First-principles data

formula & space group & system & method & remark & defect formation enthalpy ΔH_f [eV] \\
\hline
Pb2SSe & P4/nmm & neutral copper interstitial, 32-atom supercell, referenced to the pure elements & PET-OMAD-S (machine-learned potential) & doubtful: it includes the strain energy of another functional's geometry & 0.74 \\